Simulation summary

Calculations on Mg2NbRh4In [P4/mmm] with DFT (r2SCAN) yield a number of 4d electrons per niobium atom in filled states of 4.0, a centroid of the occupied Nb 4d PDOS (EF = 0) of -3.56 eV, a number of 4d electrons per rhodium atom in filled states of 8.5, a centroid of the occupied Rh 4d PDOS (EF = 0) of -2.92 eV, a number of 5s electrons per indium atom in filled states of 1.2 and a centroid of the occupied In 5s PDOS (EF = 0) of -6.91 eV.

With hybrid DFT (HSE06), we obtain for Ti2GeO6 [P42/mnm, #136] a calculated lowest direct bandgap of 2.98 eV and a calculated band gap with SOC of 2.98 eV.

With DFT (r2SCAN), we obtain for Y2NiCu4Ga3 [P-4m2, #115] a number of 4d electrons per yttrium atom in filled states of 2.1, a centroid of the occupied Y 4d PDOS (EF = 0) of -2.41 eV, a number of 3d electrons per nickel atom in filled states of 8.9, a centroid of the occupied Ni 3d PDOS (EF = 0) of -1.46 eV, a number of 3d electrons per copper atom in filled states of 9.7 and a centroid of the occupied Cu 3d PDOS (EF = 0) of -3.40 eV.

Calculations on C4H10TeS2Br4 [P1] with r2SCAN+rVV10 yield a calculated lowest direct bandgap of 2.52 eV and a calculated band gap with SOC of 2.20 eV.

With DFT (r2SCAN), we obtain for Hf3Ir2Ga3 [P-62m] a mean atoms-in-molecules (AIM) basin volume for Hf of 13.3 Å³, a mean atoms-in-molecules (AIM) basin volume for Ir of 22.7 Å³ and a mean atoms-in-molecules (AIM) basin volume for Ga of 19.2 Å³.

Calculations on TlBa2Cu2CmO7 [Pmm2] with DFT (r2SCAN) yield a net magnetic moment of 0.00 μB per formula unit.

With DFT (r2SCAN), we obtain for Sr2PdAu [P21/m, #11] an unscreened free-carrier plasma energy ħω_p of 3.87 eV, a smallest principal value of unscreened ħω_p of 2.99 eV, a lowest plasmon excitation energy of 6.41 eV, a plasmonic quality factor −ε1/ε2 at 633 nm of 0.24, a solar absorptance at zero transmittance of 49 % and a luminous transmittance T_lum for a 10 nm thin film of 39 %.

Calculations on W3FeB3 [Cmcm, #63] with DFT (r2SCAN) yield a d(log moment)/d(log volume) of 2.81 and a bulk modulus under hydrostatic loading of 336 GPa.